DFT results

Within vdW-DF2, the (101) tetragonal Sc5Ru4In surface in No. 123 (9.4 Å slab) is found to have a work function of 3.32 eV.
Within SOGGA, the (100) tetragonal IrAu2Zn5 surface in No. 139 (4.0 Å slab) (remark: doubtful: the cells may differ in a second way, such as a distortion that only some of them made, so their differences needn't come from the stated change) is found to have a work function of 4.36 eV.
Within optPBE-vdW, the (101) surface of NbSn2 in I4/mcm (8.6 Å film) is found to have a density of electronic states g(E) within roughly 0.2 eV on either side of the Fermi level of 0.615 states/eV per atom.
Within WC, Si3CO8 in C2 is found to have an effective mass of electrons of 1.28 m₀.
Within MACE-MPA-0 (machine-learned potential), K2Li3Br5 in C2/m is found to have an enthalpy of formation of -1.75 eV/atom.
Au_{Ru} in cubic WRu12 in No. 204 (substituted fraction x = 1/24) was studied in DFT-HSE06 (remark: doubtful: it includes the strain energy of another functional's geometry), where its substitution energy equals 0.62 eV.
rhombohedral HfZn3Ga3 in No. 166 was studied in DFT (LDA), where its density of electronic states g(E) within roughly 0.4 eV on either side of the Fermi level equals 0.295 states/eV per atom.
Within DFT-r2SCAN, orthorhombic AgCNTe in No. 58 is found to have an enthalpy of formation of 0.34 eV/atom.
the (010) orthorhombic RhAsS surface in No. 29 (11.5 Å slab) was studied in PBEsol+DMFT, where its highest long-lived on-site d-electron moment in the paramagnetic (PM) phase equals 0.038 Bohr magnetons and its max. instantaneous d moment equals 1.194 Bohr magnetons.
Within DFT-r2SCAN, YScInAl in F-43m is found to have a density of electronic states g(E) within roughly 0.4 eV on either side of the Fermi level of 0.514 states/eV per atom.
Within DFT-HSE06, the (010) monoclinic V2Ti2O7 surface in No. 12 (4.3 Å slab) is found to have a net magnetization of 0.36 Bohr magnetons per atom.
Within DFT-r2SCAN, trigonal Sc3Pd2Cu in No. 164 is found to have an enthalpy of formation of -0.72 eV/atom.